Crystal & Method & Result \\
\hline
Ti Σ7(213̄0) GB + B + Be & VASP (PBEsol) & grain boundary energy -0.105 J m-2; interface separation work (W_sep) 3.90 J m-2; mean solute segregation energy -0.717 eV per solute \\
Nb Σ5(210) CSL boundary with two atoms of boron & our DFT code (PBE) & grain boundary energy -0.762 J m-2; mean solute segregation energy -1.61 eV per solute; embrittling potency -0.953 eV per solute \\
Ir Σ5(310) GB + Ca + O & our DFT code (PBE) & grain boundary energy -1.91 J m-2; mean solute segregation energy -2.56 eV per solute; embrittling potency 1.71 eV per solute \\
Al Σ5(210) GB + Ga + Ni & PBE & grain boundary energy 0.039 J m-2; mean solute segregation energy -0.567 eV per solute; E_seg of the least bound solute -0.225 eV; GB expansion δz 1.11 Å \\